DFT results

rev-vdW-DF2 gives the band of the C-H stretch of CH3 bonded to C (the lower in wavenumber of 2 such; one mode per cell) at the reacting site before the step Et* + H* → C2H6 (earlier: C2H6 dissociates at a bond to H) on bare Mo(110) (1.1 nm² cell) a d_avg of the bonds involved in the stretching mode of 1.163 angstrom.
HSE06 gives the complex formed by an interstitial H atom and substitutional Zr on the Si site (Hᵢ–Zr_Si) in α-quartz silicon(IV) oxide (lowest-energy configuration for each charge state) (remark: not checked against measurements) an E(-/+) - E_VBM of 4.88 eV, a ∂(ε(+1/-1) − E_VBM)/∂P of 32 meV/GPa and a pressure coefficient of the depth of the (+1/-1) charge transition level below the conduction band edge of 73 meV/GPa.
r2SCAN predicts that 1.4×10²¹ cm⁻³ Si-doped GaAlAs₂ (P-4m2 host, Ga-site dopant fraction 12.5%) (neutral dopants arranged periodically in an ordered alloy, fixed undoped r2SCAN cell, without spin-orbit interaction) (remark: not checked against measurements) has an impurity scattering potential for electrons (rms matrix element times cell volume) at q = 1.11 Å⁻¹ and 0.00 eV from the conduction band edge of 72 eV Å³.
PBEsol predicts that Fe migration by the interstitial mechanism in monoclinic ZrO2 [P21/c] (path: the lowest for long-range travel within one plane, charge 0) (remark: the supercell may bias an open shell's anisotropy; not checked against measurements) has a lowest principal value of the elastic dipole difference, saddle point minus orientation-averaged ground state (positive = expansive) of -2.2 eV, a second-largest eigenvalue of the migration dipole tensor P_sad − ⟨Pgs⟩, ground state averaged over its orientations, positive sign for dilation of 14.3 eV and a highest principal value of the activation elastic dipole tensor (saddle point minus orientation-averaged ground state, positive for expansion) of 18.3 eV.
rev-vdW-DF2 predicts that the reaction AlH(CH3)* → Al(CH3)* + H* on Al/Cu-terminated η2-CuAl(001) (axes b < c < a) has a r(Al···H) of the scissile bond in the transition structure of 2.55 angstrom, an absolute value of the transition-state imaginary frequency, frozen slab of 400 cm⁻¹, a net Bader charge of the adsorbate at the transition state of 0.25 e and a ZPVE correction to the forward barrier height of -0.07 eV.
r2SCAN+rVV10 predicts that V-doped 2H-MoS₂ (P63/mmc) with 3.12% of Mo sites substituted (5.8×10²⁰ cm⁻³) (bulk layered material, neutral dopants in a periodic supercell, r2SCAN+rVV10 lattice constants of the pristine host) (remark: not checked against measurements) has a ⟨Δa/a⟩ expected on full cell relaxation of -0.179 %, a Δc/c upon cell relaxation of -0.723 %, a lattice strain perpendicular to the c axis upon cell relaxation of 0.093 %, a linear lattice strain per unit dopant concentration of -3.11 Å3 and a theoretical lattice-strain contribution to the doping-induced band gap change of -0.041 eV.
ωB97M-V//ωB97X-D3(BJ) gives gaseous Fe(iPr-amd)2 (name: bis(N,N'-diisopropylacetamidinato)iron) an iron 3d content of the orbital vacated by vertical electron removal of 88 %, an iron 4s content of the orbital vacated by vertical electron removal of 8 % and an rms radius of the orbital vacated by ionization without geometry relaxation of 1.1 angstrom.
r2SCAN predicts that an O atom (bonded to 1 In, 2 Ga and 1 Zn at 1.92 to 2.20 Å) in amorphous In-Ga-Zn oxide (In:Ga:Zn = 3:1:1) (defect-free, quenched sample 7) (remark: such values missed their lab check; a learned potential made the glass) has a ¹⁷O quadrupolar coupling constant C_Q of 3.53 MHz and a η (EFG) of 0.83.
HSE06 gives an N vacancy near the pseudomorphic Al₀.₅Ga₀.₅N/GaN(0001) interface (depth 0.9 Å in GaN, interface 2 = N-polar (0001̄) GaN meeting Al₀.₅Ga₀.₅N, 1 Al + 3 Ga nearest neighbours) (remark: one site in one model; one charge is only metastable; this method missed its lab check) a vertical trap level above EV of GaN, charge state -1 → 0 of 2.58 eV, a Franck-Condon shift in the final state of the -1 → 0 charge transition of 0.78 eV and a ΔQ (0/-1) of 2.8 amu^½ Å.
HSE06 on r2SCAN geometries predicts that 1.4×10²¹ cm⁻³ Be-doped InAlP₂ (P-4m2 host, In-site dopant fraction 12.5%) (neutral dopants arranged periodically in an ordered alloy, fixed undoped r2SCAN cell, without spin-orbit interaction) (remark: not checked against measurements) has an energy of the conduction-band valley at fractional position 0.21 along the Γ→Z line relative to the conduction-band minimum, undoped host of 0.135 eV, a change on doping in the energy of the conduction valley at 0.21 of the way from Γ to Z relative to the band edge of -0.021 eV, an energy of the conduction valley at R relative to the band edge in the undoped host of 0.323 eV and a change on doping in the energy of the conduction valley at R relative to the band edge of -0.014 eV.
ωB97M-V//ωB97X-D3(BJ) gives the post-reactive complex in the gas-phase reaction of Pt(CH₂CHCH₂)₂ with HBr to give Pt(CH₂CHCH₂)Br and CH₃CHCH₂ (spin-zero state) (remark: not checked against measurements) a relative enthalpy at 298 K (vs. separated reactants) of -135.9 kJ mol⁻¹.
harmonic transition-state theory on RPBE//rev-vdW-DF2 gives the NbSi₂(101̄2) surface reaction Si₂H₆* → SiH₃SiH₂* + H* (Si-terminated slab, 13.7 at./nm² of preadsorbed Si) (1.53 nm² surface supercell) (remark: the layer has a lower arrangement that the search missed) a log10 of the reverse rate constant in s⁻¹ at 300 °C, per site at unit coverages of -2.1 and a log10 of the reaction probability per gas-surface collision at 300 °C of -12.4.